Simulation summary

two-step (AB) thermal ALD of Mo on single-crystal Mo(110), A = MoO2Br2, B = CH3CH2OH, doses: 10 Pa for 2 s then 100 Pa for 10 s, with 5 s purges / a mean-field microkinetic model on rev-vdW-DF2 (worse than guessing on published processes) (remark: this model missed its lab check; saturation is unsure, as dense layers rebuild the surface; no growth of Mo, with solid MoO2 favoured; that may be false, as this functional puts deposition too far uphill) / net Mo growth per cycle at 300 °C: 0.00 atoms/nm² / net Mo growth per cycle at 400 °C: 0.00 atoms/nm²